Sc₂Fe₃Al in P6₃/mmc, (0001) face by r²SCAN (remark: on (0001), with the saddle 0.67 eV below the gas) -> barrier to splitting gaseous H2O in r2SCAN 0.00 eV
Zn₁₅SnGe₁₆O₄₈ in R3 by r2SCANh -> calculated band gap 1.54 eV
Ga2Te3 in Cc by QSGW with the vertex -> band gap by QSGW with the vertex 1.67 eV, least direct gap by QSGW with the vertex 1.88 eV [experiment: Ga2Te3 (sphalerite type, F-43m): band gap = 1.1 eV]
stannite Cu2CdSiTe4 in I-42m, neutral Cu vacancy, Cu-rich by r²SCAN -> defect formation energy 0.16 eV
AgInSeS in Cc, (20-1) face by r2SCAN+rVV10 -> surface energy 0.52 J/m²
MgP₂ in Pna2₁, Ga at the P position by the study of a defect (r2SCAN, against HSE06's band edges) -> defect's formation energy in mid-gap, under the growth that favours it 2.37 eV, defect's formation energy in mid-gap on its cheapest site, under the growth that favours it 2.37 eV
V₂FeSi in Ama2 by r²SCAN -> volume 12.1 Å³ per atom
orthorhombic lutetium tungstate by an estimate of Ce³⁺'s light (r2SCAN+U ΔSCF and a learned potential's force constants, scaled to measurement) -> estimated energy of Ce³⁺'s 5d-4f emission 2.79 eV
Ti₂AlSi₃ in Amm2 by r2SCAN+rVV10 -> bulk modulus 135 GPa
PbCuO₂ in Imma, (121) face by r²SCAN -> surface energy 0.63 J/m²
anorpiment (arsenic trisulfide) by r2SCAN+rVV10 -> density 3.31 g/cm³, energy above competing phases 6 meV/atom, cohesive energy 3.24 eV/atom [experiment: As2S3 (phase not stated): density = 3.43 g/cm³ (printed as specific gravity), cohesive energy = 3.32 eV per atom (heats of formation)]
CuGeAsS in R3m, pair: As Ge by PET-MAD scaled to r2SCAN, in a cluster expansion on structures that the potential relaxed and DFT didn't -> share of antisites at 1000 K by a learned potential's cluster expansion, scaled to DFT 0.0 %, ordering energy by a learned potential's cluster expansion, scaled to DFT 124 meV per atom